With r2SCAN+rVV10, we obtain for Fm-3m ThSe(100) on I41/amd HfSiO4(110) (remark: this method failed a lab check: work of separation) a work of separation of 1.14 J/m².

With HSE06 with spin-orbit coupling where it matters, over all directions, we obtain for GeSi7 (P-43m) a mean electron effective mass of 0.43 electron masses.

With r2SCAN, we obtain for MnY3C3 (Cmcm) (remark: the crystal is unstable) an energy given off on taking up solid Al of 1.48 eV per Al atom.

With r2SCAN+rVV10 with HSE06 band edges, we obtain for monoclinic Ga2O3 (100) on top of orthorhombic CaSc2O4 (100) a valence offset (film less substrate) of -1.06 eV and a conduction offset (film less substrate) of -2.08 eV.